Computed values

trigonal Mo4W3Nb2 (space group P-3m1) was studied in r2SCAN+SOC, where its calculated band gap Eg equals 0.0 eV.
Within r2SCANh, monoclinic Rb2CsBr3F6 (space group C2/m) is found to have a calculated band gap Eg of 4.5 eV.
orthorhombic AlSc2N3 (space group Immm) (at a pressure of 5 GPa) was studied in mTASK, where its calculated band gap Eg equals 1.4 eV.
moganite (silicon(IV) oxide) ((100)-plane biaxial strain: +1.5%) was studied in HSE12s (remark: doubtful), where its calculated band gap Eg equals 7.9 eV. As measured, unstrained SiO2 (quartz, P3121) has a band gap of 9.0 eV (approximate).
TiCu2 (space group P4/nmm) was studied in HISS, where its calculated band gap Eg equals 0.0 eV.
Within DFT (r2SCAN), tetragonal SnCdK2S4 (space group I-42m) ((110)-plane biaxial strain: +1%) is found to have a calculated band gap Eg of 2.7 eV. In experiments on unstrained SnCdK2S4 (monoclinic), the band gap is 2.2 eV.
Within rVV10, HfSn2S6 (space group P-31m) is found to have a calculated band gap Eg of 0.3 eV.
Within DD-RSH-CAM, tetragonal sodium cadmium orthophosphate (NaCdPO4) (space group I-4) ((100)-plane biaxial strain: -3%) is found to have a calculated band gap Eg of 7.8 eV.
orthorhombic Ag2MoWTa4 (space group Amm2) was studied in vdW-DF3-opt1, where its calculated band gap Eg equals 0.0 eV.
Within HSE06+D3(BJ), monoclinic NbTiSe4 (space group P2/m) ((001)-plane biaxial strain: -2%) is found to have a calculated band gap Eg of 0.0 eV.
Within r2SCAN+D3(BJ), monoclinic Al4S4TeSe (space group Cm) ((100)-plane biaxial strain: -1.5%) is found to have a calculated band gap Eg of 1.1 eV.
Within HSE03, cubic CdSc2Mg (space group Fm-3m) is found to have a calculated band gap Eg of 0.0 eV.
Within MS1, ε1-tricopper germanide ((010)-plane biaxial strain: +3%) is found to have a calculated band gap Eg of 0.0 eV.
monoclinic Hg4ZnMgSe4Te2 (space group Cm) was studied in hybrid DFT (HSE06), where its calculated band gap Eg equals 0.7 eV.
orthorhombic AlPt5 (space group Cmmm) was studied in DFT (LDA), where its calculated band gap Eg equals 0.0 eV.
orthorhombic AlIn3As2Sb2 (space group Cmm2) (+1% [010] uniaxial strain) was studied in CAM-B3LYP, where its calculated band gap Eg equals 2.7 eV.